r2SCAN gives KHf2N3 (P-3m1) a density of 8.799 g/cm³, a mean distance to the nearest neighbour of 2.272 Å, a lattice constant a of 3.250 Å, a lattice constant c of 9.040 Å and a mean distance from the K site to its 6 nearest neighbours of 2.850 Å. r2SCAN predicts that hexagonal TaAu3 intermetallic (P63/mmc, no. 194) has an energy of formation of 0.08 eV per atom. LAK gives MnTiF6 (Fm-3m) (+1% uniaxial strain along [111]) a calculated band gap of 2.22 eV. PBEsol gives TiHf2Ga (P4/mmm) (remark: without LO-TO splitting) a top optical phonon of 216 cm⁻¹. MACE-MPA-0 (machine-learned potential) predicts that cubic ZrIrCoAl intermetallic (F-43m, no. 216) (+2.4% biaxial strain in the (001) plane, other dimensions held) has an energy relative to the unstrained cell of 19.81 meV/atom and a mean in-plane stress, positive in tension of 8.177 GPa. r2SCAN predicts that orthorhombic barium strontium calcium oxide BaSr2CaO4 (Cmmm, no. 65) (-2.4% biaxial strain in the (001) plane) has a calculated band gap of 3.18 eV. HSE03+SOC predicts that Ta4CoSi (I422) (-0.8% uniaxial strain along [110]) has a calculated band gap of 0.00 eV. HSE06 gives cubic TaIr7 intermetallic (Fm-3m, no. 225) an energy of formation of -0.36 eV per atom. HSE06 predicts that rhombohedral indium lead antimonide InPbSb2 (R-3m, no. 166) has a bulk modulus of 53 GPa. PBEsol gives Li2Cd2PBi (R3m) a bulk modulus of 46 GPa. PET-OMAD-S (machine-learned potential) predicts that Sc3InAlN5 (R3m) has an energy of formation of -1.43 eV per atom. HSE06 predicts that orthorhombic tungsten titanium carbide W3TiC4 (Amm2, no. 38) has an energy of formation of -0.17 eV per atom.